formula; space group; system; functional; remark; dissolution energy neglecting zero-point vibrations [eV]; solution energy including r2SCAN zero-point energy [eV]
Nb1 Si2; P6222; one P atom captured by the Nb monovacancy, P in a Nb vacancy surrounded by 4 Nb and 9 Si, Si host atoms displaced from ideal sites, vacancy creation included, P supplied by PH3 decomposition to H2, removed Nb to pure Nb; PBEsol on rescaled r2SCAN geometries; not checked against measurements; 4.05; 3.87